DFT-r2SCAN gives Zr2FeIr in Fm-3m a reflectance (λ = 450 nm) of 51 %, a reflectance (λ = 550 nm) of 52 %, a reflectance (λ = 633 nm) of 49 % and a reflectance (λ = 650 nm) of 50 %.

DFT-r2SCAN predicts that CaTa3S6 in P63/mcm has a reflectance (λ = 450 nm) of 38 %, a reflectance (λ = 550 nm) of 30 %, a reflectance (λ = 633 nm) of 30 % and a reflectance (λ = 650 nm) of 29 %.

DFT-r2SCAN gives hexagonal Ca6RhAu2 in No. 189 a reflectance (λ = 450 nm) of 55 %, a reflectance (λ = 550 nm) of 61 %, a reflectance (λ = 633 nm) of 62 % and a reflectance (λ = 650 nm) of 62 %.

DFT-r2SCAN predicts that orthorhombic VCrB2 in No. 38 has a reflectance (λ = 450 nm) of 45 %, a reflectance (λ = 550 nm) of 51 %, a reflectance (λ = 633 nm) of 56 % and a reflectance (λ = 650 nm) of 57 %.

DFT-r2SCAN gives half-Heusler ZrNiBi a reflectance (λ = 450 nm) of 47 %, a reflectance (λ = 550 nm) of 47 %, a reflectance (λ = 633 nm) of 42 % and a reflectance (λ = 650 nm) of 41 %.

DFT-r2SCAN predicts that tetragonal MoRh2Zn in No. 123 has a reflectance (λ = 450 nm) of 61 %, a reflectance (λ = 550 nm) of 63 %, a reflectance (λ = 633 nm) of 59 % and a reflectance (λ = 650 nm) of 61 %.

DFT-r2SCAN gives Cu2AuSnSe4 in I-42m a reflectance (λ = 450 nm) of 24 %, a reflectance (λ = 550 nm) of 22 %, a reflectance (λ = 633 nm) of 24 % and a reflectance (λ = 650 nm) of 26 %.

DFT-r2SCAN gives LaRh5P2 in Immm a reflectance (λ = 450 nm) of 53 %, a reflectance (λ = 550 nm) of 55 %, a reflectance (λ = 633 nm) of 56 % and a reflectance (λ = 650 nm) of 56 %.

DFT-r2SCAN gives monoclinic Ca2Rh3Si5 in No. 15 a reflectance (λ = 450 nm) of 41 %, a reflectance (λ = 550 nm) of 45 %, a reflectance (λ = 633 nm) of 49 % and a reflectance (λ = 650 nm) of 50 %.

DFT-r2SCAN gives orthorhombic Sc2Pt4AlSi in No. 38 a reflectance (λ = 450 nm) of 48 %, a reflectance (λ = 550 nm) of 48 %, a reflectance (λ = 633 nm) of 49 % and a reflectance (λ = 650 nm) of 49 %.

DFT-r2SCAN predicts that tetragonal AuSn3 in No. 139 has a reflectance (λ = 450 nm) of 84 %, a reflectance (λ = 550 nm) of 85 %, a reflectance (λ = 633 nm) of 84 % and a reflectance (λ = 650 nm) of 83 %.

DFT-r2SCAN gives tetragonal Ba2Pd3PtSn4 in No. 115 a reflectance (λ = 450 nm) of 38 %, a reflectance (λ = 550 nm) of 62 %, a reflectance (λ = 633 nm) of 63 % and a reflectance (λ = 650 nm) of 64 %.

DFT-r2SCAN gives tetragonal Sr2Au4Ge3Sb in No. 115 a reflectance (λ = 450 nm) of 47 %, a reflectance (λ = 550 nm) of 44 %, a reflectance (λ = 633 nm) of 49 % and a reflectance (λ = 650 nm) of 52 %.

DFT-r2SCAN gives hexagonal Ca2Pt3Cu in No. 194 a reflectance (λ = 450 nm) of 55 %, a reflectance (λ = 550 nm) of 51 %, a reflectance (λ = 633 nm) of 55 % and a reflectance (λ = 650 nm) of 55 %.

DFT-r2SCAN predicts that monoclinic Pd2CuAu6 in No. 12 has a reflectance (λ = 450 nm) of 54 %, a reflectance (λ = 550 nm) of 62 %, a reflectance (λ = 633 nm) of 67 % and a reflectance (λ = 650 nm) of 67 %.

DFT-r2SCAN gives orthorhombic La2YRu in No. 63 a reflectance (λ = 450 nm) of 56 %, a reflectance (λ = 550 nm) of 54 %, a reflectance (λ = 633 nm) of 53 % and a reflectance (λ = 650 nm) of 53 %.

DFT-r2SCAN gives tetragonal ordered Hf0.5Zr1.5Sb in No. 115 a reflectance (λ = 450 nm) of 51 %, a reflectance (λ = 550 nm) of 51 %, a reflectance (λ = 633 nm) of 52 % and a reflectance (λ = 650 nm) of 52 %.

r²SCAN+rVV10 predicts that orthorhombic Ta3WTe2S6 in No. 44 has a reflectance (λ = 450 nm) of 33 %, a reflectance (λ = 550 nm) of 32 %, a reflectance (λ = 633 nm) of 28 % and a reflectance (λ = 650 nm) of 28 %.

DFT-r2SCAN gives orthorhombic Au5Zn6 in No. 71 a reflectance (λ = 450 nm) of 63 %, a reflectance (λ = 550 nm) of 73 %, a reflectance (λ = 633 nm) of 78 % and a reflectance (λ = 650 nm) of 79 %.

DFT-r2SCAN gives tetragonal BaSr2Mg2 in No. 127 a reflectance (λ = 450 nm) of 50 %, a reflectance (λ = 550 nm) of 52 %, a reflectance (λ = 633 nm) of 57 % and a reflectance (λ = 650 nm) of 57 %.

DFT-r2SCAN predicts that tetragonal Y2Ni4SnGe3 in No. 115 has a reflectance (λ = 450 nm) of 38 %, a reflectance (λ = 550 nm) of 45 %, a reflectance (λ = 633 nm) of 49 % and a reflectance (λ = 650 nm) of 50 %.

DFT-r2SCAN gives Au4In2SnBi in Fmmm a reflectance (λ = 450 nm) of 83 %, a reflectance (λ = 550 nm) of 82 %, a reflectance (λ = 633 nm) of 77 % and a reflectance (λ = 650 nm) of 77 %.

DFT-r2SCAN predicts that orthorhombic La3Ag2Ga3 in No. 63 has a reflectance (λ = 450 nm) of 50 %, a reflectance (λ = 550 nm) of 55 %, a reflectance (λ = 633 nm) of 54 % and a reflectance (λ = 650 nm) of 54 %.

DFT-r2SCAN gives orthorhombic Hf3ZnN in No. 63 a reflectance (λ = 450 nm) of 44 %, a reflectance (λ = 550 nm) of 49 %, a reflectance (λ = 633 nm) of 49 % and a reflectance (λ = 650 nm) of 49 %.